Simulation summary

interstitial H near the interface of HfO2 on In-terminated InP(001), 0.1 Å into the amorphous HfO2 from interface 2, the lower cation-terminated (001) face of InP against HfO2, bonded to 1 O at charge +1, bonded to 1 O at charge -1 by HISS (remark: one site in one model; one charge is only metastable; the H stays a proton, with its electrons on the stack's own atoms; the same calculation in HSE06 missed its lab check) => Fermi level position above the InP VBM where the stable charge state changes between +1 and 0 2.14 eV
dangling orbital on indium coordinated by two P and one O in the vicinity of the interface that Al$_2$O$_3$ forms with the In-terminated (001) surface of InP, bottom cation-terminated (001) InP/Al$_2$O$_3$ interface #2, site 0.3 Å into InP by TASK (remark: one site in one model; a metastable level in HSE06; the defect moves or rebonds away from this site; the same calculation in HSE06 failed its lab check on Si and SiC) => Fermi level position above the InP VBM where the stable charge state changes between +1 and 0 1.36 eV